Computed values

[r2SCAN] ScPS4 (space group Cmc2_1): ΔH_f = -1.07 eV/atom
[r2SCAN+U] Ni2FeSbO6 (space group Pna21): ΔH_f = -1.48 eV/atom
[r2SCAN] YRh3B2 (space group P6/mmm): ΔH_f = -0.77 eV/atom
[r2SCAN+U] Y2Mn2O5 (space group I4/mmm): ΔH_f = -2.83 eV/atom
[r2SCAN] WSiC2 (space group P6_3/mmc): ΔH_f = 0.24 eV/atom
[r2SCAN+U] Ni7O8 (space group Cmmm): ΔH_f = -1.14 eV/atom
[r2SCAN+rVV10] Ir2WTe6 (space group C2/c): ΔH_f = -0.22 eV/atom
[r2SCAN+rVV10] Ni2Hf2GeTe5 (space group R-3m): ΔH_f = -0.57 eV/atom